DFT results

* Pt5HgP (platinum mercury phosphide) in P4/mmm, tetragonal: r2SCAN spin polarisation of the current, negative for the minority spin 0.00 %, lowest plasma frequency of any direction 3.95 eV, highest plasma frequency of any direction 4.59 eV, resistivity times mean free path 15.6 10⁻¹⁶ Ω m², resistivity times mean free path, along the best axis 15.0 10⁻¹⁶ Ω m², resistivity times mean free path, along the worst axis 17.0 10⁻¹⁶ Ω m²
* zircon-type thorium silicate: r2SCAN+rVV10 bulk modulus 183 GPa
* intermetallic SrCoAl4 in Pmma, orthorhombic: r2SCAN volume 18.8 Å³ per atom
* BeAl2SiN4 in Pc, monoclinic, temperature: 900, bands: hse06, carriers: holes, doping: 19: r2SCAN's bands fitted to HSE06's (with spin-orbit coupling) band gap of the bands used, in HSE06 with spin-orbit coupling 6.42 eV
* Zr3BiN (zirconium bismuth nitride) in Cmcm, orthorhombic: Meep, on r2SCAN wire-grid extinction ratio at 365 nm 29.2 dB, wire-grid transmittance at 365 nm 65 %
* Ca3V2O8 in C2/m: HSE06 (remark: without LO-TO splitting) highest zone-center phonon frequency 958 cm⁻¹
* zincblende magnesium selenide: HSE06 computed least direct gap 3.62 eV [expt.: band gap 4.0 eV (zincblende)]
* YInTe3 (yttrium indium telluride) in Cmc21, orthorhombic: HSE06+D3 highest vibration at Γ, without the longitudinal shift, in HSE06 200 cm⁻¹, share of the strongest infrared line in the strength of all, in HSE06 34 %, strength of the strongest infrared line in HSE06 386 km/mol per formula unit, strength per volume of all the infrared lines in HSE06 6.99 km/mol per Å³
* intermetallic HfCd in P4/nmm, tetragonal: r2SCAN volume 21.3 Å³ per atom
* ZrPdSb (zirconium palladium antimonide) in Pnma, orthorhombic, (112) slab: r2SCAN surface energy 1.16 J/m²
* Hg2Ge2Sb3P in C2: r2SCAN+rVV10 free path beyond which half of the heat is carried at 300 K by the Boltzmann equation in r2SCAN 9.2 nm, share of the heat-carrying phonons' scattering that is by four-phonon collisions at 300 K by the Boltzmann equation in r2SCAN 26.9 %
* lithium hexatitanate (Li2Ti6O13) in C2/m, monoclinic: r2SCAN lattice thermal conductivity in its best direction at 300 K by the Boltzmann equation in r2SCAN 6.32 W/(m K)
* PbBiVO5 in P-1: strained cells' levels (r2SCAN, without spin-orbit coupling) electrons' deformation potential 1.6 eV
* (001) In4Sb3Se surface in I4/mmm, tetragonal, alternative slab cut: r2SCAN+rVV10 surface energy 0.69 J/m²
* HfSBr in R3m, rhombohedral: r2SCAN+rVV10 (remark: the magnetic order is undecided) net magnetic moment 0.27 μB per atom
* Na2CuFeO4 (sodium copper iron oxide) in P2/m, monoclinic: HSE06 (remark: the magnetic order is undecided) largest atomic moment 4.05 μB, magnetisation 0.00 T, lead of parallel spins over the best other order -1 meV per magnetic atom